First-principles data

[r2SCAN] trigonal Mg2Cd4S3Se3 (P3m1): mean electron effective mass = 0.17 m_e
[PBE] tetragonal HfZr3O8 (P-4m2), +2% biaxial strain in the (001) plane: mean electron effective mass = 0.80 m_e
[r2SCAN] c-zirconium dioxide: mean electron effective mass = 0.85 m_e
[revTPSS] MoW3S7Te, isolated sheet, +2.4% biaxial strain in its plane: mean electron effective mass = 0.32 m_e
[PBE] triclinic In2CuSe3Br (P1), +2% uniaxial strain along [100]: mean electron effective mass = 0.17 m_e
[PBEsol] gamma-copper iodide (F-43m), -1.5% biaxial strain in the (111) plane: mean electron effective mass = 0.14 m_e; vs experimental value: unstrained CuI (F-43m): electron mass 0.3 m_e (from emission band temperature shift, exciton-electron collision emission)
[mBJ] rhombohedral Ag7InO4 (R-3m): mean electron effective mass = 0.45 m_e
[PBE] trigonal Zn7MgS8 (P3m1), +1% biaxial strain in the (0001) plane: mean electron effective mass = 0.18 m_e
[r2SCAN] molybdenum disulphide (MoS2), isolated sheet: mean electron effective mass = 0.43 m_e
[LAK] moschelite (mercurous iodide), +1.5% uniaxial strain along [100], other dimensions held: mean electron effective mass = 0.21 m_e
[r²SCAN+rVV10] hexagonal thallium gallium disulfide (TlGaS2) (P-6m2): mean electron effective mass = 0.15 m_e
[r2SCAN] orthorhombic Ti2ZrPb3O9 (Pmm2), -1% biaxial strain in the (100) plane (remark: doubtful): mean electron effective mass = 1.18 m_e
[rev-vdW-DF2] hexagonal In2PI (P-6m2), at 1 GPa (remark: doubtful: the gap is so narrow that the bands may be inverted): mean electron effective mass = 0.58 m_e
[vdW-DF-cx] trigonal W4S5Se3 (P3m1), -0.5% biaxial strain in the (0001) plane: mean electron effective mass = 0.50 m_e
[rSCAN] In4P3As (Cm): mean electron effective mass = 0.06 m_e
[PBE] tetragonal Sn2ZrPb3O9 (P4mm): mean electron effective mass = 0.35 m_e